DFT results

Calculations on an O atom (of a hydroxyl; neighbours In at 2.17 Å (which has 6 O), In at 2.20 Å (6 O); H at 0.972 Å; 0.97 Å from the defect) at interstitial H (charge -1; as a hydroxyl; nearest metals In at 2.4 Å, In at 2.6 Å, Zn at 2.7 Å, Zn at 2.7 Å and In at 2.8 Å) in amorphous indium zinc oxide with an atomic In:Zn ratio of 2:1 with HSE06 on r2SCAN geometries (remark: such values missed their lab check; a learned potential made the glass; it may ionize in a larger cell; metals trap two of the electrons, and in HSE06 such forms are almost never as stable as charge +1) yield a nuclear quadrupole coupling constant C_Q of ¹⁷O of -5.49 MHz and a quadrupolar asymmetry of 0.61.
With r²SCAN, we obtain for an O atom (bonded to 2 In and 1 Ga at 1.84 to 2.13 Å) in amorphous In-Ga-Zn oxide (In:Ga:Zn = 4:1:1) (defect-free, quenched sample 7) (remark: such values missed their lab check; a learned potential made the glass) a nuclear quadrupole coupling constant C_Q of ¹⁷O of 5.43 MHz and a quadrupolar asymmetry of 0.60.
With HSE06 on r2SCAN geometries, we obtain for an O atom (bonded to 2 Ga and 1 Zn; 3.85 Å from the defect) at an O vacancy holding one H (charge +1; as H on metal; the missing O was bonded to 3 Ga; nearest metals Ga at 1.8 Å, Ga at 1.8 Å, Ga at 3.3 Å, Ga at 3.4 Å and Ga at 3.4 Å) in amorphous In-Ga-Zn oxide (In:Ga:Zn = 1:3:2) (remark: such values missed their lab check; a learned potential made the glass) a nuclear quadrupole coupling constant C_Q of ¹⁷O of 5.61 MHz.
Calculations on an O atom (bonded to 3 In at 2.07 to 2.13 Å) in amorphous indium gallium oxide with an atomic In:Ga ratio of 2:1 (pristine structure from quench run 7) with r²SCAN (remark: such values missed their lab check; a learned potential made the glass) yield a nuclear quadrupole coupling constant C_Q of ¹⁷O of 4.38 MHz and a quadrupolar asymmetry of 0.57.